Computed values

[r²SCAN] CaAg₂Ga₄ [C2/m]: formation energy from the elements = -0.19 eV per atom
[r2SCAN+U] β-cobalt pyroarsenate [C2/m]: mean atomic spin moment of cobalt including its induced spin density = 3 μB
[r²SCAN] lanthanum [Im3̄m]: formation energy from the elements = 0.10 eV per atom
[r2SCAN+rVV10] Ta₂CTe₂ [P3̄m1]: average Bader volume of Ta = 12.9 Å³, average Bader volume of C = 12.5 Å³, average Bader volume of Te = 30.2 Å³
[r2SCAN+rVV10] SrCaBi₃ [Pnna]: 4d-projected local density of states at the Fermi level per eV per strontium atom = 0.13, 3d-projected local density of states at the Fermi level per eV per calcium atom = 0.10, 6s-projected local density of states at the Fermi level per eV per bismuth atom = 0.025, 6p-projected local density of states at the Fermi level per eV per bismuth atom = 0.30
[r²SCAN] CaPdAs [P6₃/mmc]: magnitude of CQ(As) = 53.2 MHz, highest As NQR frequency = 26.6 MHz
[r2SCAN shifted to the HSE06 gap] Rb₅Nb₃OF₁₈ [I4cm]: refractive index at 589 nm (E ⊥ c) = 1.52, RI at 589 nm (along c) = 1.56
[r2SCAN+U] RbNaNpF6 [P-31c]: average Bader volume of Rb = 27.9 Å³, average Bader volume of Na = 8.3 Å³, average Bader volume of Np = 17.1 Å³, average Bader volume of F = 18.9 Å³
[r²SCAN] CaFe₃N₃ [P2₁/m]: ratio of bulk modulus to shear modulus = 1.44, longitudinal elastic wave velocity (vl) = 6.25 km s⁻¹, transverse speed of sound = 3.75 km s⁻¹, Debye sound velocity vD = 4.15 km s⁻¹, TD = 545 K, minimum lattice contribution to the thermal conductivity = 1.5 W/(m·K)
[r²SCAN] MnRu₅Si₄ [P4/mmm]: manganese 3d occupation number per atom = 5.5, centre of gravity of the occupied Mn 3d states with respect to the Fermi energy = -2.86 eV, ruthenium 4d occupation number per atom = 7.6, centre of gravity of the occupied Ru 4d states with respect to the Fermi energy = -3.11 eV, silicon 3p occupation number per atom = 2.6, centre of gravity of the occupied Si 3p states with respect to the Fermi energy = -5.18 eV
[r2SCAN+rVV10] Tl2ZrI4Cl2 [C2/m]: me* = 1.10 m₀
[r²SCAN] Ni₆CuSb [P6̄m2]: C11 = 292 GPa, C12 = 156 GPa, C13 = 120 GPa, C33 = 340 GPa, C44 = 62.8 GPa
[r²SCAN] K₂PuAs₂O₆ [C2/m]: me* = 6.40 m₀
[r²SCAN] RbKPbO3 [C2/c]: volume per atom = 19.7 Å^3/atom
[r²SCAN] V₆CoNi [Pm3̄]: dNN(V–V) = 2.30 Å, nearest-neighbour V–Co distance = 2.58 Å, nearest-neighbour V–Ni distance = 2.59 Å
[r2SCAN+rVV10] Tl₂Ge₂Se₅ [C2/c]: average Bader volume of Tl = 31.1 Å³, average Bader volume of Ge = 15.3 Å³, average Bader volume of Se = 33.4 Å³
[r²SCAN] Th₅Sn₃ [P6₃/mcm]: spectral width of the hyperbolic regime = 0.00 eV, mean interband ε″ (800–2500 nm) = 38
[r2SCAN shifted to the HSE06 gap] CsSrHF₂ [P4/mmm]: refractive index at 589 nm (E ⊥ c) = 1.59, RI at 589 nm (along c) = 1.58
[r²SCAN] Y2Ru2Zn2C [C2/m]: G-modulus = 51.2 GPa, Young's modulus = 134 GPa, Poisson's ratio (μ) = 0.31, crystallographic density Dx = 7.18 g/cm^3, modulus of hydrostatic compression = 114 GPa, universal anisotropy factor AU = 0.94
[r2SCAN+U+rVV10] CsCo₂PdCl₈ [R3̄]: me* = 9.90 m₀
[r²SCAN] Sr₄Hf₃TiO₁₂ [P1̄]: bulk modulus K = 170 GPa
[r²SCAN] TaPd₃Pt₄ [I4/mmm]: C_abs/V of a small sphere in water (400–700 nm) = 12 μm²/μm³, C_abs/V of a small sphere in water (700–1350 nm) = 2.7 μm²/μm³
[r²SCAN] BaGaO(BO₃) [Pccn]: barium 5p occupation number per atom = 5.9, barium 5p band centre (filled states only, valence band top at zero) = -10.00 eV, gallium 4s occupation number per atom = 0.5, gallium 4s band centre (filled states only, valence band top at zero) = -5.54 eV, gallium 4p occupation number per atom = 0.8, gallium 4p band centre (filled states only, valence band top at zero) = -3.28 eV
[r²SCAN] monoclinic double perovskite Sr₂HoSbO₆: G-modulus = 80.7 GPa, Young's modulus = 205 GPa, Poisson's ratio (μ) = 0.27, crystallographic density Dx = 6.64 g/cm^3, modulus of hydrostatic compression = 149 GPa, universal anisotropy factor AU = 0.12 [measured: Sr2HoSbO6 (tetragonal): density = 6.69 g/cm³]
[r²SCAN] Ni₂Pt [Cmcm]: mean interband ε″ (800–2500 nm) = 47
[r²SCAN] Sc₄FeBi [C2/c]: main component Vzz of the EFG tensor at Fe = -2.52 ×10²¹ V/m², asymmetry parameter of the electric field gradient at Fe = 0.58, main component Vzz of the EFG tensor at Bi = 26.4 ×10²¹ V/m², asymmetry parameter of the electric field gradient at Bi = 0.28, magnitude of CQ(Bi) = 269 MHz, highest Bi NQR frequency = 44.5 MHz
[r²SCAN] TaNbMoRh [P4mm]: rhodium 4d occupation number per atom = 8.2, centre of gravity of the occupied Rh 4d states with respect to the Fermi energy = -3.46 eV
[r²SCAN] Rh₂AgGa₂ [P4/mbm]: theoretical band gap = 0.00 eV
[r2SCAN+rVV10] PdV₄Te₈ [R3̄m]: local magnetic moment on Pd = -0.40 μB
[r²SCAN] SrGa2O4 [P21/c]: average Bader volume of Sr = 17.5 Å³, average Bader volume of Ga = 8.9 Å³, average Bader volume of O = 16.3 Å³
[r²SCAN] Y5Ge2O12 [C2/m]: logarithmic volume derivative of the magnetic moment = 0.14, modulus of hydrostatic compression = 166 GPa
[r²SCAN] manganese aluminum [P4/nmm]: nearest-neighbour Mn–Al distance = 2.62 Å